First-principles data

BeSe (F-43m), (111) surface, 20.9 Å slab, relaxed in the 1×1 cell, cut between atomic planes 2.24 Å apart, with Be outermost on one side and Se on the other, on the side cut with Se outermost, for the Be atom 0.82 Å below the outermost atom by r2SCAN (remark: may depend on the slab's thickness) => outward displacement from the bulk site 0.03 Å, lateral displacement from the bulk site 0.00 Å, Bader charge 1.60 e, shortest Be-Se distance 2.264 Å, atomic magnetic moment 0.00 μB
calcia (CaO) (Fm-3m), (100)-oriented surface, 16.8 Å slab model cleaved across an interlayer gap of 2.40 Å, relaxed with (1×1) periodicity, each face ending in Ca and O, Ca atom 2.37 Å deeper than the atom nearest the vacuum by r2SCAN => outward displacement from the bulk site 0.00 Å, lateral displacement from the bulk site 0.00 Å, Bader charge 1.51 e, shortest Ca-O distance 2.342 Å
molybdenum hemicarbide (Mo2C) (Pbcn), (010)-oriented surface, ζ-Fe2N-type structure, axes a < c < b, 18.2 Å slab, relaxed in the 1×1 cell, cut between atomic planes 1.54 Å apart, with Mo and C outermost on both sides, for the C atom 1.48 Å below the outermost atom by r2SCAN (remark: r2SCAN probably overstates the clean faces' magnetism) => outward displacement from the bulk site 0.05 Å, lateral displacement from the bulk site 0.00 Å, Bader charge -1.55 e, shortest C-Mo distance 2.031 Å
metallic rhodium (Rh) (Fm-3m), kink in a ledge lying along [011] on the (100) surface plane, non-reconstructed (11 -2 1) vicinal model, 8.0 Å between kinks, 9.8 Å terraces, Rh site with CN = 11 for r_cut = 3.20 Å by PBEsol => outward displacement from the bulk site (normal to the vicinal surface) 0.02 Å, mean change in its bond lengths from the bulk -0.7 %, centre of its occupied d states (relative to the Fermi level) -3.00 eV